Calculated properties

the reaction TiI4* → TiI3* + I* on Si-terminated C54-TiSi2(111) precovered with 5.9 I per nm², 1.36 nm² cell by harmonic transition-state theory on r2SCAN+rVV10//rev-vdW-DF2 (remark: the same calculation in rev-vdW-DF2 missed its lab check on clean surfaces' barriers; the layer has a lower arrangement that the search missed; the surface itself rearranges; only an estimate, as no saddle converged; may be too fast, as any rise to the separated fragments isn't counted) -> log10 of the rate constant of the forward reaction in s⁻¹ at 200 °C -18.1, log10 of the rate constant of the forward reaction in s⁻¹ at 300 °C -12.9, log10 of the rate constant of the forward reaction in s⁻¹ at 400 °C -9.3, log10 γ (reaction probability per gas-phase collision with the surface, no blocking by the layer, 300 °C) -25.3
(010)-oriented β-Ga2O3 with a hydroxylated surface (terminal OH: 5.8 × 10¹⁴ cm⁻², bridging OH: 5.8 × 10¹⁴ cm⁻²), O atom (in C4H10GaO3; bonded to C and O) of the adsorbed product of the step O-GaEt2* + O3 → O-GaEt(CH2CH2-OOOH)* (earlier: GaEt3 binds at O-H and loses Et as C2H6), adsorbed at an areal density of 0.73/nm² by HSE06 ΔSCF on r2SCAN+rVV10 geometries (remark: not checked against measurements; the product may have lower forms; less sure, as electrons probably drifted into a level that the hole pulls down) -> chemical shift ΔE_b of the oxygen 1s binding energy relative to oxygen bonded to oxygen in O3 vapour -3.00 eV
Ca/O co-substituted B1-Al0.75Sc0.25N (Ca on 2.08% of cation sites, O on 2.08% of anion sites), cell and ions relaxed to zero stress, single Al35Sc12CaN47O SQS cell by r2SCAN+rVV10 (remark: this method missed its lab check) -> total energy relative to the wurtzite structure 164.6 meV per formula unit
a-InGaZnO (In:Ga:Zn = 1:4:1), Ga atom (bonded to 4 O; 2.15 Å from the defect) at an O vacancy (charge +2; the missing O was bonded to 2 Ga and 1 Zn; nearest metals Ga at 2.2 Å, Zn at 2.5 Å, Ga at 2.9 Å, Ga at 3.0 Å and Ga at 3.2 Å) by r2SCAN (remark: not checked against measurements; a learned potential made the glass; includes a lasting rearrangement of the glass; without the cell's charged background, about 0.2 eV higher per unit of positive charge; with the core hole its sign may differ) -> initial-state contribution to the Ga 1s binding energy shift from the average over Ga atoms in the defect-free film 0.50 eV, initial-state contribution to the Ga 1s binding energy shift, referenced to the same atom with no defect present 0.10 eV
Rh(CH2CHCH2)(CO)2(ad) → Rh(CH2CHCH)(CO)2(ad) + H(ad) on Al/Rh-terminated RhAl(110) precovered with CH3CH(CH2)CH3 at 2.0 × 10¹⁴ cm⁻², simulation cell of 1.01 nm² in the surface plane by RPBE//rev-vdW-DF2 (remark: the barrier may be too high, as the path starts above the reactants' lowest state) -> transition-state energy referenced to the vapour-phase reactant 0.12 eV, transition-state destabilization relative to the clean surface, both energies referenced to the gas (positive = less stable) 0.25 eV
amorphous Ga-Zn-O with Ga:Zn = 5:1, O atom (bonded to 3 Ga; 3.01 Å from the defect) at an O vacancy (charge +2; the missing O was bonded to 3 Ga; nearest metals Ga at 1.8 Å, Ga at 2.4 Å, Ga at 2.6 Å, Ga at 2.9 Å and Ga at 3.3 Å) by r2SCAN (remark: not checked against measurements; a learned potential made the glass; includes a lasting rearrangement of the glass; without the cell's charged background, about 0.2 eV higher per unit of positive charge; with the core hole its sign may differ) -> initial-state contribution to the O 1s binding energy shift from the average over O atoms in the defect-free film 0.66 eV, initial-state contribution to the O 1s binding energy shift, referenced to the same atom with no defect present 0.34 eV
Si, Pt_Si-F_i associate, total magnetic moment 1 μB for q = 0 and 0 μB for q = -1, metastable configuration at q = 0 by DD-r2SCAN -> (0/-) level relative to the valence band maximum 0.51 eV, (0/-) level's depth below the conduction band minimum 0.64 eV
GaN, Be_Ga-P_N associate, charge state +1 by r2SCAN (remark: such values missed their lab check) -> initial-state N 1s core-level binding energy shift relative to the pristine crystal for an atom 1.5 Å from the defect center 1.26 eV, mean initial-state N 1s binding energy shift of 2 atoms at 2.2 Å from the defect centre, relative to the pristine crystal -0.01 eV, initial-state N 1s core-level binding energy shift relative to the pristine crystal for an atom 3.2 Å from the defect center 0.06 eV, initial-state N 1s core-level binding energy shift relative to the pristine crystal for an atom 3.6 Å from the defect center 0.09 eV, mean initial-state N 1s binding energy shift of 2 atoms at 4.2 Å from the defect centre, relative to the pristine crystal 0.67 eV, initial-state N 1s core-level binding energy shift relative to the pristine crystal for an atom 4.3 Å from the defect center 0.61 eV
SiO2 layer on Si0.75Ge0.25(110) strained to match silicon in-plane, Si dangling bond (backed by three Si, a centre of the Pb family) near the interface, 0.7 Å into the Si0.75Ge0.25 from interface 2, total charge 0, reaction: Si-H + H2O → Si-OH + H2 by r2SCAN+rVV10 (remark: one path at one site in one model; the bonds that change differ from those named; the products have a lower arrangement; not checked against measurements) -> reverse barrier 0.95 eV
a-InGaZnO (In:Ga:Zn = 2:1:2), metal with a share of the trapped electrons at interstitial H (charge -1; with two electrons trapped on metals) by LAK ΔSCF on r2SCAN geometries (remark: not checked against measurements; a learned potential made the glass; without the cell's charged background, about 0.2 eV higher per unit of positive charge; most sites may ionize in a larger cell; some sites aren't minima in HSE06; most sites include a lasting rearrangement of the glass; most sites are probably less stable than at charge +1) -> mean In 3d core-level binding-energy shift over 34 In sites (relative to the In mean in the defect-free film) -0.51 eV, In 3d binding energy minus its mean value in the defect-free film (minimum over 34 In sites) -1.04 eV, In 3d core-level shift (CLS) from the mean In 3d BE of the defect-free film, maximum across the 34 sites that are In 0.04 eV, average In 3d chemical shift for indium bonded to 3 O (8 sites, relative to the mean indium binding energy in the defect-free film) -0.47 eV, average In 3d chemical shift for indium bonded to 4 O (16 sites, relative to the mean indium binding energy in the defect-free film) -0.61 eV, average In 3d chemical shift for indium bonded to 5 O (9 sites, relative to the mean indium binding energy in the defect-free film) -0.34 eV
adsorbed SiH2Cl2 → adsorbed SiHCl2 + adsorbed H on Co/Si-terminated CoSi(100) bearing 2.6 acac ligands per nm², 1.56 nm² cell, acac: acetylacetonate by RPBE//rev-vdW-DF2 (remark: not checked against measurements; it may split as it lands) -> reaction energy at infinite separation of the adsorbed species -0.33 eV
a-Si2N2O with coverages of 1.7 nm⁻² for NH2, 3.4 nm⁻² for OH and 3.4 nm⁻² for NH, etch step (*N)(*O)2Si(NH2) + HF(g) + HF(g) → (*N)(*O)2SiF + HF(g) + NH3(g) (HF replacing NH2, with a second HF as the proton's relay), attack on the 1.71 Å bond of the Si with pre-reaction bonds to O (1.63, 1.64 Å) and N (1.71, 1.72 Å), in a cell of 1.18 nm² by RPBE//r2SCAN+rVV10 (remark: not checked against measurements; its edge-sharing tetrahedra may be unusually reactive; one patch of a glass that a learned potential made; one site of one small amorphous model; the surface is metastable, as it has a lower form) -> ΔE_rxn with reactants and products at infinite separation -0.94 eV, energy change on forming the adsorbed products from the separated reactants -1.46 eV, energy required to desorb both gaseous products 0.52 eV